Calculated properties

G0W0@r2SCAN gives MgSbF$_{5}$ (P2$_{1}$/c) a calculated G₀W₀ quasiparticle band gap of 7.64 eV.